{"formula": "rutile TiO2 with 2 Al_Ti and 1 V_O per 8-f.u. cell", "case": "lowest-energy configuration found, (101) film strained 50% of the way to the RuO2 lattice, space group P1, ideal rutile axes", "xc": "DFT (PBEsol)", "remark": "not checked against measurements; the film keeps a shear from its dopants' order; undoped rutile TiO2 comes out much too soft; includes local shifts around the defects", "ionic polarization from formal charges [μC/cm²]": 13.2}
{"formula": "TiO2 in the rutile structure with Ti partially replaced by Zn and Ta (1 and 2, respectively, in 16 formula units)", "case": "most stable configuration found, cell and ions fully relaxed, Cm symmetry, ideal rutile axes (a ≤ b)", "xc": "DFT-LDA", "remark": "not checked against measurements; the rutile cell can't hold a distortion that may lower it; functionals disagree on how polar it is; the cell is polar, so this may be a frozen ferroelectric's response; undoped rutile TiO2 comes out much too soft; includes local shifts around the defects", "ionic polarization from formal charges [μC/cm²]": 1.5}